With r2SCAN+D4, we obtain for orthorhombic germanium(II) sulfide in Pnma, #62 (orbitals: Ge S) a theoretical smallest direct bandgap minus fundamental bandgap of an isolated layer of 0.00 eV, a depth of the highest occupied state below the vacuum level in an isolated layer of 5.32 eV, a work function difference ΔΦ between the two faces of a free-standing layer of 0.00 eV, a theoretical Eg(monolayer) − Eg(bulk) of 0.68 eV and a net sheet magnetisation of a free-standing layer of 0 μB per nm².